crystal & space group & case & functional & remark & result \\
\hline
Ta2VO6 & C2/m & neutral V vacancy, 36-atom cell & r2SCAN & doubtful: two programs disagree under PBEsol & net spin moment of the cell 7 μB \\
tau-manganese aluminum & P4/mmm & Ta_Mn, 1 out of 16 & HSE06 & doubtful & net spin moment of the cell 56.64 μB \\
monoclinic LiTl₂SbCl₆ & C2/m & V_Tl[0], 30-atom supercell & r2SCAN & - & net spin moment of the cell 1 μB; largest spin moment on one atom 0.206 μB \\
orthorhombic Cs₄Au₂AsSb & Amm2 & Si_Sb, 1 out of 4 & r2SCAN+rVV10 & - & net spin moment of the cell 1 μB; largest spin moment on one atom 0.222 μB \\
monoclinic In₇GaP₇As & Pm & V_In[0] (site 5 of 7), 32-atom supercell & PBEsol & doubtful: the moment doesn't fit the electron count, so bands are partly filled on this k-mesh & net spin moment of the cell 0.681 μB; largest spin moment on one atom 0.123 μB \\
rhombohedral perovskite potassium niobate & - & Ge_Nb, 1 out of 7 & HSE06 & doubtful & net spin moment of the cell 0.500 μB; largest spin moment on one atom 0.029 μB \\
cubic silver tetracyanoborate (AgBC₄N₄) & P4̄3m & F_C, 1 out of 12 & PBEsol & - & net spin moment of the cell 1 μB; largest spin moment on one atom 0.804 μB \\
AsOF & Cc & Ge substituting for As, 1 in 12 & PBEsol & - & net spin moment of the cell 1 μB \\
CuHgF5 & P-1 & Al substituting for Hg, 1 in 4 & PBEsol & - & net spin moment of the cell 1 μB; largest spin moment on one atom 0.949 μB \\
Y2C3N6 & C2/m & Mn substituting for Y, 25% Mn & PBEsol & - & net spin moment of the cell 4 μB; largest spin moment on one atom 3.464 μB \\
GdSnO & P4/nmm & Cl substituting for O, 1 in 8 & PBEsol & doubtful & net spin moment of the cell 55.74 μB \\
double perovskite calcium orthotellurate & - & H_O (site 2 of 3), 1 out of 24 & PBEsol & - & net spin moment of the cell 1 μB; largest spin moment on one atom 0.140 μB \\
monoclinic NaH₂I & P2₁/m & Te_I, 1 out of 8 & optB88-vdW & - & net spin moment of the cell 1 μB; largest spin moment on one atom 0.769 μB \\
Han purple (BaCuSi₂O₆) & I4/mmm & Hᵢ[0], 40-atom supercell & TASK & - & net spin moment of the cell 5 μB; largest spin moment on one atom 0.883 μB \\
rhombohedral Mg₂InCr₃S₈ & R3̄m & Ag_Mg, 1 out of 4 & PBEsol & not the ground state & net spin moment of the cell 17 μB; largest spin moment on one atom 2.746 μB \\
wolframite-type indium vanadate & - & Mn_In, 1 out of 4 & LDA & - & net spin moment of the cell 4 μB; largest spin moment on one atom 3.728 μB \\
Cu2MnSiSe4 & Pmn21 & Co substituting for Cu, 1 in 8 & PBEsol & - & net spin moment of the cell 22 μB; largest spin moment on one atom 4.146 μB \\
monoclinic Rb₄AuI₂Cl & P2/m & S_Cl, 1 out of 4 & r2SCAN & - & net spin moment of the cell 1 μB; largest spin moment on one atom 0.885 μB \\
kagome-staircase nickel orthovanadate & - & Al_V, 1 out of 4 & r2SCAN+rVV10 & - & net spin moment of the cell 10 μB; largest spin moment on one atom 1.614 μB \\
trigonal Cd₃Zn₅S₆Te₂ & P3m1 & P_S (site 2 of 6), 1 out of 18 & PBEsol & doubtful & net spin moment of the cell 0.190 μB; largest spin moment on one atom 0.038 μB \\
rhombohedral Al₂B₄N₅As & R3 & Cd_Al (site 2 of 2), 1 out of 8 & r2SCAN & - & net spin moment of the cell 1 μB; largest spin moment on one atom 0.119 μB \\
tetragonal CuBS₂ & I4̄2d & Sn_B, 1 out of 8 & mBJ & doubtful & net spin moment of the cell 0.111 μB; largest spin moment on one atom 0.023 μB \\
trigonal ZrSSe & P3m1 & As_Se (site 4 of 4), 25% As doping & r2SCAN+D3(BJ) & doubtful & net spin moment of the cell 0.094 μB; largest spin moment on one atom 0.056 μB \\
orthorhombic CdZn₂S₂Te & Imm2 & P_Te, 1 out of 5 & LDA & doubtful & net spin moment of the cell 0.246 μB; largest spin moment on one atom 0.107 μB \\
hexagonal elpasolite Cs₂NaGaF₆ & - & Hg_Na, 1 out of 4 & PBEsol & doubtful: the moment doesn't fit the electron count, so bands are partly filled on this k-mesh & net spin moment of the cell 0.875 μB; largest spin moment on one atom 0.292 μB \\
In3Al5PAs7 & R3m & neutral Al vacancy (site 5 of 5), 48-atom cell & r2SCAN & doubtful: the moment doesn't fit the electron count, so bands are partly filled on this k-mesh & net spin moment of the cell 2.123 μB; largest spin moment on one atom 0.321 μB \\
cubic Np₄SO₃ & Pm3̄m & Ta_Np (next to 4 O and 2 S), 6.25% Ta doping & PBEsol & - & net spin moment of the cell 50.8 μB; largest spin moment on one atom 3.172 μB \\
tetragonal cadmium indate (CdIn₂O₄) & I4₁/amd & Cu_Cd, 1 out of 4 & PBEsol & - & net spin moment of the cell 1 μB; largest spin moment on one atom 0.591 μB \\
tetragonal MnBi₂S₄ & I4₁/amd & Cd_Bi, 1 out of 8 & HSE06 & doubtful & net spin moment of the cell 0.500 μB; largest spin moment on one atom 4.358 μB \\
chalcopyrite cadmium silicon arsenide & I4̄2d & Zr_Cd, 1 out of 8 & PBEsol & - & net spin moment of the cell 1.926 μB; largest spin moment on one atom 0.724 μB \\
monoclinic Ge₂S₃Se & Cm & P_S (site 2 of 3), 8.33% P doping & LDA & - & net spin moment of the cell 1 μB; largest spin moment on one atom 0.735 μB \\
ThP2S6 & P42/m & neutral P vacancy, 36-atom cell & r2SCAN & - & net spin moment of the cell 1 μB; largest spin moment on one atom 0.245 μB \\